Simulation summary

compound; case; method; remark; depth of the incident particle at 26.5 fs [angstrom]; depth of the incident particle at 36.4 fs [angstrom]; depth of the incident particle at 53.6 fs [angstrom]; depth of the incident particle at 70.6 fs [angstrom]; depth of the incident particle at 88.8 fs [angstrom]; depth of the incident particle at 106.4 fs [angstrom]
rearranged form of amorphous Si3N4 with F and NH; one impact of a neutral 25 eV Ne atom, incident along the normal, on a line that passes 1.77 Å from H 0.7 Å above the top and 1.30 Å from N at the top, slab at 0 K, depths below the host's highest atom, negative above it; r2SCAN molecular dynamics; "one trajectory, not a mean; a learned potential made the glass"; 0.34; 0.42; 0.19; -0.23; -0.95; -1.87